When tetragonal In$_4$PAsSb$_2$ in No. 115 is calculated with GGA-PBEsol (remark: without LO-TO splitting), the top optical phonon is 278 cm⁻¹.
When rhombohedral CaCdSe$_2$ in No. 166 (with the lattice vectors of CaMgSe$_2$) is calculated with DD-PBE0, the calculated band gap is 2.6 eV.